DFT results

With DFT (PBEsol), we obtain for Ce3FeSn in Pm-3m a calculated E_gap of 0.00 eV.

With evGW0@r²SCAN, we obtain for tetragonal SrPbSn2O6 in P4/nbm, #125 a calculated E_gap of 3.63 eV.

Calculations on cubic Co3Si in Pm-3m, #221 (no spin) with HSE06 hybrid DFT yield a calculated E_gap of 0.00 eV. Experiment gives Co3Si (phase not stated) a band gap of 0 eV (metallic, no gap).

With HSE06 hybrid DFT, we obtain for CsCl-type BaO a calculated E_gap of 3.20 eV. Experimentally, BaO (rocksalt, Fm-3m) has a band gap of 4.0 eV.

With HSE06 hybrid DFT, we obtain for orthorhombic FeCo10Ni in Pmm2, #25 (at 15 GPa) a calculated E_gap of 0.00 eV.

With DFT-LDA, we obtain for tetragonal CO2 in P42/mnm, #136 (started as P41212) a calculated E_gap of 6.32 eV.

Calculations on trigonal FePtF6 in P-31c, #163 (no spin) with HSE06 hybrid DFT yield a calculated E_gap of 2.49 eV.

With HSE06 hybrid DFT, we obtain for tetragonal MnCo2Ni9 in P4/mmm, #123 (at 4 GPa) a calculated E_gap of 0.00 eV.